Computed values

compound  symmetry  functional  static refractive index n(0)  electronic contribution to the dielectric constant  real refractive index (589 nm)  zero-frequency electronic birefringence Δn(0)  optical anisotropy Δn (589 nm)  Abbe number
CoSb2O3I2  P-1, #2  r2SCAN+U+rVV10 shifted to the HSE06 gap  2.33  5.43  2.49  0.262  0.359  10